Computed values

Rh5 cluster on Ru(0001), no reaction with the surface; r²SCAN+rVV10 (remark: this method missed its lab check; the program warned about an electronic state); energy of the heaped or upright form less the flat-lying form: 1.63 eV
Au substituting for Mo in free-standing monolayer 2H-MoS₂; rev-vdW-DF2 (remark: not checked against measurements); formation energy of the neutral defect referenced to fcc Au and bcc Mo: 6.92 eV